First-principles data

| crystal | space group | case | functional | result |
|---|---|---|---|---|
| V5Ge2B | No. 140 | (101) facet | DFT-r2SCAN | work function 3.87 eV |
| Y3InO6 | No. 36 | - | Boltzmann equation in r²SCAN | share of the lattice thermal conductivity that is tunnelling between modes at 300 K by the Boltzmann equation in r2SCAN 12.78 %; ratio of the best direction's lattice thermal conductivity to the worst's at 300 K by the Boltzmann equation in r2SCAN 1.46; lattice thermal conductivity in r2SCAN at 300 K in the worst direction 3.12 W/(m K); mean width of the phonons, as a share of their frequency, at 300 K by the Boltzmann equation in r2SCAN 2.15 %; mean lattice thermal conductivity at 300 K by the Boltzmann equation in r2SCAN 3.63 W/(m K) |